Simulation summary

Sr<sub>2</sub>GdRuO<sub>6</sub> (P2<sub>1</sub>/c) / r²SCAN / root-mean-square displacement of Sr along one axis at 0 K 0.042 Å / root-mean-square displacement of Gd along one axis at 0 K 0.030 Å / root-mean-square displacement of Ru along one axis at 0 K 0.029 Å / root-mean-square displacement of O along one axis at 0 K 0.060 Å
MgGaAlO<sub>4</sub> (P4<sub>1</sub>22) / r²SCAN / root-mean-square displacement of Mg along one axis at 0 K 0.047 Å / root-mean-square displacement of Ga along one axis at 0 K 0.035 Å / root-mean-square displacement of Al along one axis at 0 K 0.041 Å / root-mean-square displacement of O along one axis at 0 K 0.050 Å
MgAgAs-type ErPdSb / r²SCAN / root-mean-square displacement of Er along one axis at 0 K 0.032 Å / root-mean-square displacement of Pd along one axis at 0 K 0.038 Å / root-mean-square displacement of Sb along one axis at 0 K 0.034 Å
NaCl-type InAs / r²SCAN / root-mean-square displacement of In along one axis at 0 K 0.044 Å / root-mean-square displacement of As along one axis at 0 K 0.051 Å
SbB<sub>2</sub>O<sub>4</sub>F (P3<sub>2</sub>) / r²SCAN / root-mean-square displacement of Sb along one axis at 0 K 0.034 Å / root-mean-square displacement of B along one axis at 0 K 0.050 Å / root-mean-square displacement of O along one axis at 0 K 0.053 Å / root-mean-square displacement of F along one axis at 0 K 0.067 Å
BaGa<sub>2</sub>Te<sub>2</sub>S<sub>2</sub> (Cccm) / r2SCAN+rVV10 / root-mean-square displacement of Ba along one axis at 0 K 0.045 Å / root-mean-square displacement of Ga along one axis at 0 K 0.046 Å / root-mean-square displacement of Te along one axis at 0 K 0.042 Å / root-mean-square displacement of S along one axis at 0 K 0.056 Å
TlTaWO<sub>6</sub> (Ima2) / r²SCAN / root-mean-square displacement of Tl along one axis at 0 K 0.055 Å / root-mean-square displacement of Ta along one axis at 0 K 0.029 Å / root-mean-square displacement of W along one axis at 0 K 0.028 Å / root-mean-square displacement of O along one axis at 0 K 0.057 Å
USi3 (Pm-3m) / r²SCAN / root-mean-square displacement of U along one axis at 0 K 0.026 Å / root-mean-square displacement of Si along one axis at 0 K 0.052 Å
PdGaCrO<sub>6</sub> (P4<sub>2</sub>nm) / r²SCAN / root-mean-square displacement of Pd along one axis at 0 K 0.028 Å / root-mean-square displacement of Ga along one axis at 0 K 0.036 Å / root-mean-square displacement of Cr along one axis at 0 K 0.036 Å / root-mean-square displacement of O along one axis at 0 K 0.051 Å
TmRh3C (Pm-3m) / r²SCAN / root-mean-square displacement of Tm along one axis at 0 K 0.032 Å / root-mean-square displacement of Rh along one axis at 0 K 0.036 Å / root-mean-square displacement of C along one axis at 0 K 0.057 Å
Mg<sub>3</sub>CdTe<sub>4</sub> (P-4m2) / r2SCAN+rVV10 / root-mean-square displacement of Mg along one axis at 0 K 0.064 Å / root-mean-square displacement of Cd along one axis at 0 K 0.049 Å / root-mean-square displacement of Te along one axis at 0 K 0.044 Å
YVSe4 (P-1) / r2SCAN+rVV10 / root-mean-square displacement of Y along one axis at 0 K 0.044 Å / root-mean-square displacement of V along one axis at 0 K 0.044 Å / root-mean-square displacement of Se along one axis at 0 K 0.049 Å
MgHgTe<sub>2</sub> (P3m1) / r2SCAN+rVV10 / root-mean-square displacement of Mg along one axis at 0 K 0.065 Å / root-mean-square displacement of Hg along one axis at 0 K 0.049 Å / root-mean-square displacement of Te along one axis at 0 K 0.044 Å
Y<sub>2</sub>GeO<sub>5</sub> (Pnma) / r²SCAN / root-mean-square displacement of Y along one axis at 0 K 0.034 Å / root-mean-square displacement of Ge along one axis at 0 K 0.033 Å / root-mean-square displacement of O along one axis at 0 K 0.054 Å
K<sub>2</sub>Se<sub>2</sub> (P-62m) / r2SCAN+rVV10 / root-mean-square displacement of K along one axis at 0 K 0.065 Å / root-mean-square displacement of Se along one axis at 0 K 0.054 Å
K<sub>2</sub>AuAsS<sub>4</sub> (P2<sub>1</sub>/m) / r2SCAN+rVV10 / root-mean-square displacement of K along one axis at 0 K 0.071 Å / root-mean-square displacement of Au along one axis at 0 K 0.045 Å / root-mean-square displacement of As along one axis at 0 K 0.044 Å / root-mean-square displacement of S along one axis at 0 K 0.063 Å
congolite (Fe<sub>3</sub>B<sub>7</sub>O<sub>13</sub>Cl) / r2SCAN+U / root-mean-square displacement of Fe along one axis at 0 K 0.043 Å / root-mean-square displacement of B along one axis at 0 K 0.049 Å / root-mean-square displacement of O along one axis at 0 K 0.049 Å / root-mean-square displacement of Cl along one axis at 0 K 0.056 Å
YAsO<sub>3</sub> (R3m) / r²SCAN / root-mean-square displacement of Y along one axis at 0 K 0.038 Å / root-mean-square displacement of As along one axis at 0 K 0.043 Å / root-mean-square displacement of O along one axis at 0 K 0.063 Å
Ba3Y2Cu2PtO10 (C2/m) / r²SCAN / root-mean-square displacement of Ba along one axis at 0 K 0.037 Å / root-mean-square displacement of Y along one axis at 0 K 0.034 Å / root-mean-square displacement of Cu along one axis at 0 K 0.039 Å / root-mean-square displacement of Pt along one axis at 0 K 0.026 Å / root-mean-square displacement of O along one axis at 0 K 0.058 Å
ZrS<sub>2</sub> (R-3m) / r2SCAN+rVV10 / root-mean-square displacement of Zr along one axis at 0 K 0.041 Å / root-mean-square displacement of S along one axis at 0 K 0.049 Å
Li<sub>2</sub>Co(SO<sub>4</sub>)<sub>2</sub> (P2<sub>1</sub>/c) / r2SCAN+U / root-mean-square displacement of Li along one axis at 0 K 0.085 Å / root-mean-square displacement of Co along one axis at 0 K 0.043 Å / root-mean-square displacement of S along one axis at 0 K 0.042 Å / root-mean-square displacement of O along one axis at 0 K 0.061 Å
o-SiP / r2SCAN+rVV10 / root-mean-square displacement of Si along one axis at 0 K 0.050 Å / root-mean-square displacement of P along one axis at 0 K 0.051 Å
MgCdS2 (Pna21) / r²SCAN / root-mean-square displacement of Mg along one axis at 0 K 0.060 Å / root-mean-square displacement of Cd along one axis at 0 K 0.046 Å / root-mean-square displacement of S along one axis at 0 K 0.054 Å
SrGe<sub>2</sub>P<sub>2</sub> (P4<sub>2</sub>mc) / r²SCAN / root-mean-square displacement of Sr along one axis at 0 K 0.050 Å / root-mean-square displacement of Ge along one axis at 0 K 0.041 Å / root-mean-square displacement of P along one axis at 0 K 0.054 Å
NdCrGe3 (P63/mmc) / r²SCAN / root-mean-square displacement of Nd along one axis at 0 K 0.038 Å / root-mean-square displacement of Cr along one axis at 0 K 0.044 Å / root-mean-square displacement of Ge along one axis at 0 K 0.041 Å
beta-HfMo2O8 (C2/c) / r²SCAN / root-mean-square displacement of Hf along one axis at 0 K 0.028 Å / root-mean-square displacement of Mo along one axis at 0 K 0.034 Å / root-mean-square displacement of O along one axis at 0 K 0.060 Å
ilmenite CdTiO3 (R-3) / r²SCAN / root-mean-square displacement of Cd along one axis at 0 K 0.037 Å / root-mean-square displacement of Ti along one axis at 0 K 0.039 Å / root-mean-square displacement of O along one axis at 0 K 0.056 Å
Ga<sub>7</sub>BN<sub>8</sub> (Cm) / r²SCAN / root-mean-square displacement of Ga along one axis at 0 K 0.034 Å / root-mean-square displacement of B along one axis at 0 K 0.054 Å / root-mean-square displacement of N along one axis at 0 K 0.048 Å
RbBiF<sub>6</sub> (R-3) / r²SCAN / root-mean-square displacement of Rb along one axis at 0 K 0.056 Å / root-mean-square displacement of Bi along one axis at 0 K 0.038 Å / root-mean-square displacement of F along one axis at 0 K 0.077 Å
Zn<sub>3</sub>P<sub>2</sub>S<sub>8</sub> (P-4n2) / r²SCAN / root-mean-square displacement of Zn along one axis at 0 K 0.049 Å / root-mean-square displacement of P along one axis at 0 K 0.047 Å / root-mean-square displacement of S along one axis at 0 K 0.055 Å
filled skutterudite LaRu<sub>4</sub>P<sub>12</sub> / r²SCAN / root-mean-square displacement of La along one axis at 0 K 0.037 Å / root-mean-square displacement of Ru along one axis at 0 K 0.030 Å / root-mean-square displacement of P along one axis at 0 K 0.043 Å
MgGa<sub>4</sub>O<sub>7</sub> (C2/c) / r²SCAN / root-mean-square displacement of Mg along one axis at 0 K 0.050 Å / root-mean-square displacement of Ga along one axis at 0 K 0.038 Å / root-mean-square displacement of O along one axis at 0 K 0.057 Å